Computed values

- TiZrSnS6 [Cm]: MACE-MPA-0+D3(BJ) (machine-learned potential) (remark: without LO-TO splitting) top zone-centre optical mode 337 cm^-1
- Mg3Ga [Pm-3m]: PET-OMat-S (machine-learned potential) (remark: without LO-TO splitting) top zone-centre optical mode 259 cm^-1